MgRh5 (R32), at 6 GPa by PBEsol => density of states N(E) averaged over approximately EF ± 0.2 eV 1.372 states/eV per atom
Ta2Rh (I4/mcm) by LDA => density of states N(E) averaged over approximately EF ± 0.2 eV 0.692 states/eV per atom
ordered Cd0.4Hg0.4Zn0.2S (Imm2, #44) by PBEsol => polycrystalline shear modulus in the Voigt-Reuss-Hill approximation 19.10 GPa, polycrystalline Young's modulus (Hill) 52.12 GPa, ν_VRH 0.364, polycrystalline longitudinal sound velocity 3.876 km s⁻¹, polycrystalline transverse sound velocity 1.791 km s⁻¹
ordered Rb0.5K1.5N2F (Cm, #8), under 5 GPa pressure by HSE06 => cell volume per atom 17.0 Å3/atom